Calculated properties

At the r2SCAN + Boltzmann transport with a constant mean free path level, lutetium dodecaboride (space group Fm-3m) (r2SCAN-optimized geometry) (remark: this method missed its lab check) shows an ordinary Hall coefficient R_0 in the weak-field limit at 295 K (negative for electron-like carriers) of -4.66 ×10⁻¹⁰ m³/C.

At the r2SCAN+rVV10//rev-vdW-DF2 level, Al(C2H5)2Cp adsorbed on Al-terminated γ-TiAl(110) (remark: the same calculation in rev-vdW-DF2 missed its lab check on binding energies; some starts fell apart, so it may be short-lived; the slab's lower magnetic state isn't used) shows a harmonic free energy of adsorption at 10 Pa and 200 °C of 0.19 eV, a harmonic free energy of adsorption at 10 Pa and 300 °C of 0.50 eV and a harmonic free energy of adsorption at 10 Pa and 400 °C of 0.80 eV.

At the r2SCAN+rVV10//rev-vdW-DF2 level, a vanadium trialuminide(103) slab (space group I4/mmm) (outer planes as cut: Al/Al/Al/V at depths of 0.0/0.6/1.1/1.7 Å, axes: 3.8 × 3.8 × 8.3 Å) (remark: not checked against measurements) shows a γ_surf (at mid-range chemical potentials) of 1.96 J/m².

At the harmonic transition-state theory on optB88-vdW//rev-vdW-DF2 level, the reaction AlClI3* → AlClI2* + I* on Al/Co-terminated CoAl(110) (remark: the same calculation in rev-vdW-DF2 missed its lab check on barriers; the saddle is mainly another motion than the bond's breaking) shows a log10 of the forward rate constant in s⁻¹ at 200 °C of 11.4, a log10 of the forward rate constant in s⁻¹ at 300 °C of 11.5 and a log10 of the forward rate constant in s⁻¹ at 400 °C of 11.7.